Calculated properties

compound, symmetry, case, functional, remark, substitution energy [eV]
orthorhombic potassium gold phosphide (K2AuP), Cmcm, "point defect Pb_Au, 1 in 8", r2SCAN, doubtful, 1.8
monoclinic ordered MoSe0.75Te1.25, Pm, "point defect Sb_Se (site 1 of 3), 1 in 6", rev-vdW-DF2, doubtful, 1.6
tetragonal lanthanum iridium nickel germanide (La2Ir4NiGe3), P-4m2, "point defect Au_Ir (site 1 of 3), 1 in 12", HSE06, -, 1.5
D024 TiPt3, P63/mmc, "Sr substituting for Ti (site 2 of 2), 1 in 12", vdW-DF3-opt1, doubtful: it includes the strain energy of another functional's geometry, 1.8
hexagonal calcium nitride (Ca3N), P6_3/mcm, "point defect O_N, 1 in 6", HSE06, doubtful: it includes the strain energy of another functional's geometry, -3.4
Sr3V2O8, R-3m, "Pb substituting for Sr (10-fold site), 1 in 6", PBEsol, -, 4.4
Ti2IrSi2, C2/m, "Ru substituting for Ir, 1 in 6", PBEsol, -, 0.4
rhombohedral calcium rhodium phosphide (Ca2Rh3P), R-3m, "point defect Ni_Rh, 1 in 12", r2SCAN, -, 0.6